SnGeBi₂Sb₂Te₈, 2D sheet by SevenNet-0 (machine-learned potential) -> enthalpy of mixing from the two-dimensional end members SnBiSbTe₄ and GeBiSbTe₄ of the same structure type 0.288 meV/atom
Si3GeSn2 [P3m1], (11-20) surface, 8.3 Å film, hydrogen-capped by PBE (remark: doubtful: it includes the strain energy of another functional's geometry) -> surface energy referenced to the bulk and molecular H₂ 0.201 J/m^2
ZnMgSi₂As₄ [I4̄] by PBEsol+D3(BJ) (remark: doubtful) -> electron effective mass m* 0.10 m_e
NiPd₂IrGe₂ [P4/nmm], (100) surface, 3.7 Å thick by PET-OMat-S (machine-learned potential) -> γ_surf 1.31 J/m^2
CuAl2-type RhZr₂ by AM05 -> near-Fermi-level density of states (DOS, window half-width ≈ 0.4 eV) 1.266 states/eV per atom
Hf₂ThO₆ [P3̄1m], N_O, 2.78% N-doped by PBEsol -> total magnetic moment per cell 1 μB, largest local spin magnetic moment μ_spin 0.593 μB
VTiO₄ [Pc] by PBEsol -> magnetic moment 0.17 μB/atom
GaInScN₃ [P3m1], In_Ga×, pure-element reservoirs, 24-atom supercell by r2SCAN (remark: doubtful: it includes the strain energy of another functional's geometry) -> defect formation energy 0.56 eV